Crystal & Space group & Case & Method & Remark & Result \\
\hline
As1 In1 & F-43m & slip by 1/2[110] on the (001) plane, between atomic planes 1.53 Å apart & HSE06 on r²SCAN geometries & not checked against measurements; the cell has little or no gap & unstable stacking energy, atoms relaxed only perpendicular to the fault plane 1682 mJ/m² \\
SiC & F-43m & slip by 1/6[11-2] on (111), in the glide set, with 10×10²⁰ free holes per cm³ & LDA on r²SCAN geometries & not checked against measurements & unstable stacking energy, atoms relaxed only perpendicular to the fault plane 2526 mJ/m²; generalised stacking fault energy at complete slip, with relaxation restricted to the normal direction -9.8 mJ/m² \\